Relaxed structures from a DFT study of interstitial H at the As core of the Lomer edge dislocation in GaAs (F-43m)

They can include metastable forms and reference structures, such as a clean host or a free molecule. Learned potentials proposed many of the starting structures, and made any amorphous part.

The defect in the dipole's cell (As280Ga280H, charge +1), relaxed in r2SCAN:
561
Lattice="19.9079 -20.1493 -2.0116 19.9108 20.1493 1.9971 0 0 16.0337" pbc="T T T"
Ga 19.985 -17.996 0.004
As 22.068 -16.559 -0.006
As 18.16 -16.437 0.023
Ga 24.433 -12.284 -0.008
Ga 20.45 -12.233 -0.004
Ga 16.546 -12.135 -0.003
Ga 12.631 -11.973 -0.005
As 26.51 -10.889 -0.01
As 18.533 -10.751 -0.006
As 22.46 -10.804 -0.008
As 10.615 -10.673 -0.005
As 14.638 -10.675 -0.006
Ga 8.633 -6.675 -0.003
Ga 12.596 -6.673 -0.005
Ga 16.494 -6.563 -0.006
Ga 20.36 -6.476 -0.008
Ga 24.364 -6.474 -0.01
Ga 28.438 -6.404 -0.011
Ga 32.561 -6.399 -0.012
As 10.613 -5.36 -0.004
As 6.727 -5.224 -0.003
As 14.501 -5.223 -0.005
As 18.35 -5.037 -0.007
As 22.31 -5.028 -0.009
As 26.341 -4.982 -0.01
As 34.681 -4.997 -0.012
As 30.492 -4.885 -0.011
Ga 9.404 -1.24 -0.004
Ga 11.837 -1.24 -0.004
Ga 32.573 -0.946 -0.012
Ga 5.573 -0.825 -0.001
Ga 15.677 -0.822 -0.007
Ga 1.589 -0.74 0
Ga 19.687 -0.744 -0.008
Ga 23.717 -0.701 -0.009
Ga 37.442 -0.748 -0.014
Ga 27.798 -0.635 -0.011
As 19.565 -19.4 1.999
Ga 22.27 -15.136 2.001
Ga 18.329 -15.047 2.03
As 24.354 -13.736 1.997
As 20.357 -13.644 2.009
As 16.477 -13.515 2
Ga 18.528 -9.357 1.999
Ga 22.452 -9.362 1.997
Ga 26.49 -9.403 1.996
Ga 10.615 -9.33 2
Ga 14.624 -9.329 1.999
As 8.606 -8.017 2.001
As 12.622 -8.014 1.999
As 16.576 -7.932 1.999
As 20.467 -7.898 1.997
As 24.46 -7.929 1.996
As 28.5 -7.889 1.997
Ga 10.614 -4.029 2
Ga 6.846 -3.865 2.001
Ga 14.385 -3.863 2
Ga 18.154 -3.625 1.997
Ga 22.118 -3.598 1.996
Ga 26.192 -3.531 1.995
Ga 34.832 -3.545 1.978
Ga 30.421 -3.439 2.022
As 8.791 -2.51 2
As 12.439 -2.514 2.001
As 5.123 -2.213 2.002
As 16.107 -2.213 1.998
As 20.042 -2.148 1.997
As 24.046 -2.119 1.996
As 36.985 -2.114 1.994
As 28.193 -2.034 2
Ga 8.194 1.909 2.003
Ga 13.052 1.908 1.999
Ga 4.075 2.101 2.007
Ga 17.18 2.097 1.997
Ga 21.19 2.144 1.996
Ga 25.128 2.204 1.997
Ga 28.787 2.689 2.006
Ga 32.273 2.652 2.019
As 10.621 3.106 2.001
As 6.253 3.469 2.003
As 14.994 3.466 1.999
As 19.098 3.583 1.997
As 23.068 3.635 1.996
As 26.765 3.936 1.995
As 34.28 3.936 1.991
As 30.544 4.26 1.986
Ga 8.6 7.714 2.001
Ga 12.634 7.713 2
Ga 16.713 7.862 1.998
Ga 20.705 7.898 1.997
Ga 24.597 8.008 1.995
Ga 28.514 8.169 1.993
As 10.616 9.238 2
As 14.631 9.262 1.999
As 18.69 9.335 1.998
As 22.61 9.396 1.995
As 26.506 9.468 1.994
Ga 24.646 13.584 1.995
Ga 16.773 13.67 1.999
Ga 20.777 13.673 1.997
As 18.823 15.123 1.997
As 22.788 15.112 1.996
As 32.733 -2.128 2.077
Ga 36.034 2.34 2.1
Ga 19.957 -17.997 4.004
As 22.049 -16.564 4.001
As 18.082 -16.503 4.002
Ga 24.432 -12.284 4.002
Ga 20.451 -12.23 4.012
Ga 16.542 -12.134 4.003
Ga 12.628 -11.973 4.006
As 26.51 -10.888 4.001
As 18.531 -10.751 4.003
As 22.461 -10.802 4.004
As 10.613 -10.672 4.004
As 14.635 -10.674 4.003
Ga 8.633 -6.675 4.005
Ga 12.595 -6.673 4.003
Ga 16.494 -6.562 4.002
Ga 20.361 -6.475 4.001
Ga 24.367 -6.47 3.999
Ga 28.441 -6.404 4.008
Ga 32.577 -6.39 3.998
As 10.613 -5.361 4.004
As 6.728 -5.224 4.005
As 14.501 -5.224 4.003
As 18.351 -5.036 4.001
As 22.311 -5.028 4
As 26.345 -4.98 4
As 34.69 -4.975 3.998
As 30.496 -4.893 4.025
Ga 9.4 -1.239 4.004
Ga 11.834 -1.239 4.004
Ga 5.559 -0.823 4.007
Ga 15.676 -0.822 4.002
Ga 1.551 -0.742 4.008
Ga 19.687 -0.743 4.001
Ga 23.719 -0.7 4.001
Ga 37.337 -0.689 3.999
Ga 27.801 -0.625 4.005
Ga 33.214 -0.606 4.01
As 7.753 0.53 4.006
As 13.481 0.529 4.003
As 3.684 0.696 4.008
As 17.553 0.694 4.001
As 21.582 0.744 4.001
As 25.616 0.815 4.001
As 35.444 0.83 3.989
As 29.269 1.339 4.002
As 31.755 1.343 4.017
Ga 10.62 4.63 4.005
Ga 6.409 4.91 4.008
Ga 14.833 4.907 4.003
Ga 18.885 5.006 4.001
Ga 22.85 5.052 4.001
Ga 26.677 5.308 4.001
Ga 34.368 5.314 4
Ga 30.532 5.571 3.993
As 8.586 6.212 4.006
As 12.654 6.211 4.004
As 16.796 6.41 4.003
As 20.814 6.475 4.001
As 24.663 6.631 3.999
As 28.521 6.829 3.994
As 32.534 6.842 3.997
Ga 10.61 10.737 4.006
Ga 14.643 10.749 4.003
Ga 18.691 10.779 4.002
Ga 22.613 10.789 3.999
Ga 26.517 10.815 3.998
As 16.678 12.217 4.004
As 24.565 12.215 3.999
As 12.625 12.265 4.007
As 20.671 12.25 4.001
Ga 22.985 16.523 4.001
Ga 19.014 16.551 4.003
As 21.097 18.006 3.998
As 19.56 -19.402 6.005
Ga 18.296 -15.087 6.005
Ga 22.26 -15.139 6.004
As 20.334 -13.667 6.005
As 24.347 -13.739 6.003
As 16.478 -13.514 6.007
Ga 18.526 -9.356 6.006
Ga 22.456 -9.356 6.004
Ga 26.492 -9.403 6.006
Ga 10.613 -9.329 6.008
Ga 14.623 -9.328 6.007
As 8.605 -8.016 6.01
As 12.62 -8.014 6.007
As 16.575 -7.93 6.007
As 20.467 -7.898 6.005
As 24.465 -7.926 6.004
As 28.503 -7.89 6.01
Ga 10.615 -4.029 6.008
Ga 6.847 -3.864 6.009
Ga 14.385 -3.863 6.008
Ga 18.156 -3.625 6.005
Ga 22.123 -3.597 6.004
Ga 26.208 -3.524 6.003
Ga 34.839 -3.518 6.002
Ga 30.505 -3.363 6.005
As 8.791 -2.511 6.008
As 12.439 -2.513 6.009
As 5.124 -2.214 6.011
As 16.108 -2.213 6.006
As 20.045 -2.148 6.005
As 24.052 -2.119 6.004
As 36.998 -2.114 5.998
As 28.212 -2.027 6.005
As 32.831 -2.028 6.002
Ga 8.187 1.909 6.011
Ga 13.051 1.908 6.007
Ga 4.059 2.099 6.013
Ga 17.179 2.097 6.005
Ga 21.188 2.145 6.005
Ga 25.124 2.206 6.006
Ga 35.93 2.215 6.003
Ga 28.787 2.683 6.006
Ga 32.261 2.689 6.016
As 10.618 3.105 6.009
As 6.244 3.467 6.011
As 14.993 3.466 6.007
As 19.096 3.583 6.006
As 23.065 3.636 6.005
As 26.765 3.932 6.003
As 34.284 3.936 6.001
As 30.522 4.277 6.002
Ga 8.6 7.714 6.011
Ga 12.635 7.714 6.009
Ga 16.712 7.863 6.007
Ga 20.704 7.898 6.005
Ga 24.596 8.009 6.004
Ga 28.513 8.168 5.999
As 10.617 9.238 6.011
As 14.631 9.263 6.008
As 18.689 9.336 6.007
As 22.609 9.396 6.004
As 26.505 9.467 6.001
Ga 24.647 13.583 6.003
Ga 16.768 13.679 6.006
Ga 20.778 13.673 6.005
As 18.825 15.124 6.007
As 22.789 15.111 6.005
Ga 19.957 -17.997 8.006
As 22.049 -16.564 8.007
As 18.082 -16.503 8.008
Ga 24.43 -12.286 8.006
Ga 20.45 -12.231 7.998
Ga 16.542 -12.134 8.01
Ga 12.628 -11.973 8.009
As 26.509 -10.892 8.006
As 18.531 -10.751 8.009
As 22.461 -10.803 8.003
As 10.613 -10.672 8.012
As 14.635 -10.675 8.01
Ga 8.633 -6.675 8.014
Ga 12.596 -6.673 8.012
Ga 16.495 -6.562 8.011
Ga 20.363 -6.474 8.008
Ga 24.372 -6.469 8.007
Ga 28.459 -6.384 8.006
Ga 32.582 -6.38 8.005
As 10.614 -5.361 8.013
As 6.728 -5.224 8.014
As 14.501 -5.223 8.012
As 18.352 -5.036 8.01
As 22.314 -5.028 8.008
As 26.351 -4.977 8.007
As 34.696 -4.975 8.005
As 30.521 -4.858 8.006
Ga 9.4 -1.238 8.013
Ga 11.833 -1.238 8.013
Ga 5.558 -0.823 8.015
Ga 15.676 -0.822 8.01
Ga 1.548 -0.74 8.016
Ga 19.687 -0.743 8.009
Ga 23.72 -0.7 8.008
Ga 37.333 -0.694 8.003
Ga 27.807 -0.62 8.007
Ga 33.241 -0.617 8.005
As 7.752 0.529 8.014
As 13.481 0.529 8.011
As 3.682 0.695 8.016
As 17.553 0.694 8.009
As 21.583 0.744 8.009
As 25.617 0.815 8.008
As 35.437 0.821 8.003
As 29.278 1.34 8.006
As 31.766 1.338 8.005
Ga 10.618 4.63 8.013
Ga 6.404 4.908 8.015
Ga 14.832 4.907 8.011
Ga 18.884 5.006 8.01
Ga 22.849 5.053 8.009
Ga 26.676 5.307 8.007
Ga 34.375 5.314 8.004
Ga 30.523 5.581 8.005
As 8.583 6.21 8.014
As 12.653 6.211 8.012
As 16.795 6.411 8.011
As 20.812 6.476 8.01
As 24.662 6.631 8.007
As 28.514 6.837 8.006
As 32.534 6.838 8.005
Ga 10.615 10.741 8.014
Ga 14.644 10.752 8.012
Ga 18.69 10.782 8.01
Ga 22.613 10.79 8.008
Ga 26.518 10.812 8.007
As 16.678 12.221 8.011
As 24.566 12.214 8.007
As 12.63 12.27 8.015
As 20.672 12.251 8.01
Ga 22.988 16.523 8.009
Ga 19.02 16.556 8.011
As 21.099 18.003 8.009
As 19.565 -19.4 10.012
Ga 22.269 -15.137 10.008
Ga 18.329 -15.047 9.98
As 24.353 -13.737 10.01
As 20.357 -13.645 10
As 16.477 -13.515 10.013
Ga 18.528 -9.357 10.013
Ga 22.453 -9.362 10.009
Ga 26.491 -9.403 10.007
Ga 10.615 -9.33 10.017
Ga 14.624 -9.329 10.014
As 8.606 -8.017 10.018
As 12.622 -8.014 10.016
As 16.576 -7.932 10.015
As 20.468 -7.898 10.012
As 24.462 -7.929 10.01
As 28.502 -7.89 10.002
Ga 10.615 -4.029 10.017
Ga 6.847 -3.864 10.018
Ga 14.385 -3.863 10.016
Ga 18.156 -3.625 10.014
Ga 22.123 -3.597 10.012
Ga 26.208 -3.524 10.01
Ga 34.839 -3.518 10.007
Ga 30.505 -3.363 10.006
As 8.791 -2.511 10.017
As 12.439 -2.512 10.017
As 5.124 -2.214 10.02
As 16.108 -2.213 10.014
As 20.045 -2.148 10.013
As 24.052 -2.119 10.012
As 36.998 -2.114 10.008
As 28.212 -2.027 10.008
As 32.831 -2.028 10.007
Ga 8.187 1.909 10.018
Ga 13.051 1.908 10.015
Ga 4.059 2.098 10.02
Ga 17.179 2.097 10.013
Ga 21.188 2.145 10.012
Ga 25.124 2.206 10.011
Ga 35.93 2.215 10.002
Ga 28.787 2.683 10.006
Ga 32.26 2.689 9.994
As 10.618 3.105 10.017
As 6.243 3.467 10.018
As 14.993 3.466 10.015
As 19.096 3.583 10.014
As 23.065 3.636 10.013
As 26.765 3.932 10.01
As 34.284 3.936 10.007
As 30.522 4.277 10.009
Ga 8.601 7.714 10.017
Ga 12.636 7.714 10.016
Ga 16.713 7.863 10.015
Ga 20.703 7.9 10.014
Ga 24.596 8.009 10.011
Ga 28.513 8.168 10.014
As 10.618 9.238 10.017
As 14.632 9.263 10.016
As 18.689 9.337 10.015
As 22.609 9.397 10.012
As 26.505 9.467 10.013
Ga 24.648 13.583 10.011
Ga 16.77 13.681 10.016
Ga 20.778 13.674 10.014
As 18.826 15.125 10.014
As 22.79 15.111 10.013
Ga 19.985 -17.996 12.006
As 22.068 -16.559 12.015
As 18.16 -16.438 11.987
Ga 24.433 -12.284 12.014
Ga 20.45 -12.233 12.013
Ga 16.546 -12.135 12.015
Ga 12.631 -11.973 12.02
As 26.511 -10.889 12.013
As 18.533 -10.751 12.018
As 22.46 -10.804 12.014
As 10.615 -10.673 12.022
As 14.638 -10.675 12.019
Ga 8.633 -6.675 12.022
Ga 12.596 -6.673 12.02
Ga 16.495 -6.563 12.019
Ga 20.361 -6.476 12.017
Ga 24.366 -6.472 12.014
Ga 28.441 -6.405 12.003
Ga 32.577 -6.39 12.012
As 10.614 -5.361 12.021
As 6.728 -5.224 12.022
As 14.502 -5.224 12.02
As 18.351 -5.037 12.018
As 22.311 -5.028 12.016
As 26.345 -4.981 12.012
As 34.689 -4.975 12.011
As 30.496 -4.893 11.986
Ga 9.4 -1.238 12.021
Ga 11.834 -1.238 12.021
Ga 5.559 -0.823 12.024
Ga 15.676 -0.823 12.018
Ga 1.551 -0.742 12.024
Ga 19.687 -0.743 12.017
Ga 23.718 -0.7 12.015
Ga 37.337 -0.689 12.008
Ga 27.801 -0.625 12.008
Ga 33.213 -0.607 11.999
As 7.753 0.53 12.023
As 13.482 0.529 12.019
As 3.684 0.696 12.025
As 17.553 0.694 12.017
As 21.582 0.744 12.017
As 25.616 0.815 12.015
As 35.444 0.829 12.017
As 29.269 1.339 12.01
As 31.755 1.343 11.993
Ga 10.62 4.63 12.02
Ga 6.409 4.91 12.021
Ga 14.834 4.907 12.019
Ga 18.885 5.006 12.018
Ga 22.85 5.052 12.017
Ga 26.677 5.308 12.013
Ga 34.368 5.314 12.008
Ga 30.532 5.571 12.018
As 8.586 6.211 12.021
As 12.654 6.211 12.02
As 16.796 6.41 12.019
As 20.814 6.476 12.018
As 24.663 6.631 12.015
As 28.521 6.829 12.019
As 32.534 6.842 12.012
Ga 10.615 10.74 12.02
Ga 14.644 10.752 12.02
Ga 18.69 10.782 12.02
Ga 22.613 10.79 12.017
Ga 26.517 10.815 12.017
As 16.678 12.221 12.02
As 24.565 12.215 12.016
As 12.63 12.27 12.018
As 20.672 12.251 12.018
Ga 22.988 16.524 12.017
Ga 19.02 16.556 12.018
As 21.099 18.003 12.017
As 32.733 -2.128 13.933
Ga 36.034 2.339 13.906
As 19.612 -19.392 14.022
Ga 18.321 -15.053 14.022
Ga 22.272 -15.136 14.021
As 20.354 -13.651 14.021
As 24.355 -13.735 14.02
As 16.481 -13.511 14.023
Ga 18.528 -9.358 14.022
Ga 22.452 -9.363 14.02
Ga 26.49 -9.404 14.018
Ga 10.615 -9.329 14.025
Ga 14.625 -9.329 14.023
As 8.606 -8.016 14.026
As 12.622 -8.015 14.024
As 16.576 -7.931 14.023
As 20.468 -7.899 14.021
As 24.461 -7.93 14.019
As 28.5 -7.889 14.015
Ga 10.614 -4.029 14.025
Ga 6.847 -3.865 14.025
Ga 14.385 -3.864 14.024
Ga 18.155 -3.625 14.022
Ga 22.118 -3.598 14.02
Ga 26.192 -3.531 14.018
Ga 34.832 -3.545 14.031
Ga 30.421 -3.439 13.989
As 8.791 -2.51 14.025
As 12.439 -2.514 14.025
As 5.123 -2.213 14.028
As 16.108 -2.213 14.023
As 20.043 -2.148 14.022
As 24.046 -2.119 14.02
As 36.984 -2.113 14.012
As 28.193 -2.034 14.013
Ga 8.194 1.909 14.026
Ga 13.053 1.908 14.024
Ga 4.075 2.1 14.026
Ga 17.18 2.097 14.022
Ga 21.19 2.144 14.021
Ga 25.127 2.204 14.019
Ga 28.787 2.689 14.006
Ga 32.273 2.652 13.99
As 10.621 3.106 14.025
As 6.253 3.469 14.026
As 14.995 3.466 14.024
As 19.098 3.583 14.022
As 23.068 3.635 14.021
As 26.765 3.936 14.018
As 34.28 3.936 14.017
As 30.544 4.26 14.025
Ga 8.601 7.714 14.025
Ga 12.635 7.714 14.024
Ga 16.713 7.863 14.023
Ga 20.704 7.898 14.022
Ga 24.597 8.008 14.02
Ga 28.514 8.169 14.02
As 10.617 9.238 14.024
As 14.631 9.263 14.023
As 18.69 9.336 14.023
As 22.61 9.396 14.021
As 26.506 9.468 14.021
Ga 24.647 13.584 14.02
Ga 16.768 13.679 14.025
Ga 20.778 13.673 14.023
As 18.825 15.124 14.021
As 22.789 15.112 14.021
As 7.761 0.531 16.031
As 13.482 0.529 16.028
H 34.474 0.48 16.02
As 3.706 0.7 16.033
As 17.553 0.694 16.026
As 21.582 0.744 16.025
As 25.617 0.813 16.025
As 35.886 1.094 16.02
As 31.727 1.329 16.022
As 29.24 1.352 16.023
Ga 10.62 4.63 16.03
Ga 6.41 4.91 16.031
Ga 14.834 4.907 16.028
Ga 18.886 5.006 16.026
Ga 22.852 5.052 16.026
Ga 26.679 5.308 16.024
Ga 34.379 5.316 16.021
Ga 30.533 5.574 16.022
As 8.586 6.212 16.03
As 12.654 6.211 16.029
As 16.797 6.41 16.027
As 20.815 6.475 16.026
As 24.665 6.631 16.024
As 28.522 6.83 16.023
As 32.538 6.839 16.021
Ga 10.61 10.737 16.028
Ga 14.643 10.749 16.029
Ga 18.691 10.779 16.027
Ga 22.613 10.789 16.025
Ga 26.517 10.815 16.024
As 16.678 12.217 16.027
As 24.565 12.215 16.024
As 12.625 12.265 16.027
As 20.671 12.25 16.026
Ga 22.985 16.524 16.025
Ga 19.014 16.551 16.026
As 21.097 18.006 16.028
